When a single Mo atom adsorbed on the Co(0001) surface at a biaxial tensile strain of 3% is calculated with transition-state theory on r²SCAN+rVV10 with RPBE's prefactor (remark: not checked against measurements; functionals disagree on its spin), the rate per path of hopping in the easiest direction (25 °C) is 7.6e+07 s⁻¹, the rate per path of hopping in the easiest direction (100 °C) is 6.6e+08 s⁻¹, the rate per path of hopping in the easiest direction (250 °C) is 7.6e+09 s⁻¹ and the rate per path of hopping in the easiest direction (400 °C) is 3e+10 s⁻¹. We ran transition-state theory on r²SCAN+rVV10 on a single Cu adatom on 0.25 ML I/Cu(100) (remark: not checked against measurements; the added element's arrangement is assumed) and found that its rate per path of hopping in the easiest direction (25 °C) is 22000 s⁻¹, its rate per path of hopping in the easiest direction (100 °C) is 960000 s⁻¹, its rate per path of hopping in the easiest direction (250 °C) is 7.1e+07 s⁻¹ and its rate per path of hopping in the easiest direction (400 °C) is 7.7e+08 s⁻¹. When the Cu monomer on Ta(110) with a quarter of the first-layer atoms replaced by Zn is calculated with transition-state theory on r²SCAN+rVV10 (remark: not checked against measurements; the added element's arrangement is assumed), the rate per path of hopping in the easiest direction (25 °C) is 6700 s⁻¹, the rate per path of hopping in the easiest direction (100 °C) is 370000 s⁻¹, the rate per path of hopping in the easiest direction (250 °C) is 3.5e+07 s⁻¹ and the rate per path of hopping in the easiest direction (400 °C) is 4.3e+08 s⁻¹. When a single Zn adatom on bare TiN(111), ending in Ti is calculated with transition-state theory on rev-vdW-DF2 (remark: the same calculation in r2SCAN+rVV10 missed its lab check on barriers; the program warned about an electronic state; only a scale, as the barrier is under 3 kT), the rate per path of hopping in the easiest direction (250 °C) is 1.3e+11 s⁻¹ and the rate per path of hopping in the easiest direction (400 °C) is 2.4e+11 s⁻¹. When the Cu monomer on W(110) with a quarter of the first-layer atoms replaced by Al is calculated with transition-state theory on RPBE with r²SCAN+rVV10's prefactor (remark: not checked against measurements; the added element's arrangement is assumed), the rate per path of hopping in the easiest direction (25 °C) is 56000 s⁻¹, the rate per path of hopping in the easiest direction (100 °C) is 1.7e+06 s⁻¹, the rate per path of hopping in the easiest direction (250 °C) is 8.7e+07 s⁻¹ and the rate per path of hopping in the easiest direction (400 °C) is 7.6e+08 s⁻¹. We ran transition-state theory on RPBE with PBEsol's prefactor on the Ru monomer on Mo(110) with a quarter of the first-layer atoms replaced by Co (remark: not checked against measurements; the added element's arrangement is assumed) and found that its rate per path of hopping in the easiest direction (25 °C) is 6.9 s⁻¹, its rate per path of hopping in the easiest direction (100 °C) is 1400 s⁻¹, its rate per path of hopping in the easiest direction (250 °C) is 620000 s⁻¹ and its rate per path of hopping in the easiest direction (400 °C) is 1.8e+07 s⁻¹. We ran transition-state theory on r²SCAN+rVV10 on a single Mo adatom on two layers of pseudomorphic Ir on Ru(0001) (remark: not checked against measurements; the program warned about an electronic state; the added element's arrangement is assumed) and found that its rate per path of hopping in the easiest direction (25 °C) is 88 s⁻¹, its rate per path of hopping in the easiest direction (100 °C) is 12000 s⁻¹, its rate per path of hopping in the easiest direction (250 °C) is 3.3e+06 s⁻¹ and its rate per path of hopping in the easiest direction (400 °C) is 7.4e+07 s⁻¹. We ran transition-state theory on r²SCAN+rVV10 on a single Al adatom on Al(100) (remark: this method missed its lab check on barriers) and found that its rate per path of hopping in the easiest direction (25 °C) is 170 s⁻¹, its rate per path of hopping in the easiest direction (100 °C) is 24000 s⁻¹, its rate per path of hopping in the easiest direction (250 °C) is 6.7e+06 s⁻¹ and its rate per path of hopping in the easiest direction (400 °C) is 1.5e+08 s⁻¹. We ran transition-state theory on RPBE with PBEsol's prefactor on a single adsorbed Rh atom on Rh(111) surface-alloyed with Ti to 25% of the top layer (remark: not checked against measurements; the added element's arrangement is assumed) and found that its rate per path of hopping in the easiest direction (25 °C) is 9500 s⁻¹, its rate per path of hopping in the easiest direction (100 °C) is 440000 s⁻¹, its rate per path of hopping in the easiest direction (250 °C) is 3.5e+07 s⁻¹ and its rate per path of hopping in the easiest direction (400 °C) is 3.9e+08 s⁻¹. When a single Pt adatom on Ni(110) is calculated with transition-state theory on RPBE (remark: the same calculation in r2SCAN+rVV10 missed its lab check on barriers), the rate per path of hopping in the easiest direction (25 °C) is 2900 s⁻¹, the rate per path of hopping in the easiest direction (100 °C) is 160000 s⁻¹, the rate per path of hopping in the easiest direction (250 °C) is 1.6e+07 s⁻¹ and the rate per path of hopping in the easiest direction (400 °C) is 2e+08 s⁻¹. When an individual Mn atom on the (111) surface of Ir is calculated with transition-state theory on RPBE with r²SCAN+rVV10's prefactor (remark: the same calculation in r2SCAN+rVV10 missed its lab check on barriers), the rate per path of hopping in the easiest direction (25 °C) is 2.5e+09 s⁻¹, the rate per path of hopping in the easiest direction (100 °C) is 1e+10 s⁻¹, the rate per path of hopping in the easiest direction (250 °C) is 4.8e+10 s⁻¹ and the rate per path of hopping in the easiest direction (400 °C) is 1.2e+11 s⁻¹. We ran transition-state theory on r²SCAN+rVV10 with PBEsol's prefactor on a single Cu adatom on one layer of pseudomorphic Ag on Pt(111) (remark: not checked against measurements; the slab's magnetism may be an artefact; the added element's arrangement is assumed; only a scale, as the barrier is under 3 kT) and found that its rate per path of hopping in the easiest direction (100 °C) is 1.7e+11 s⁻¹, its rate per path of hopping in the easiest direction (250 °C) is 3.5e+11 s⁻¹ and its rate per path of hopping in the easiest direction (400 °C) is 5.1e+11 s⁻¹.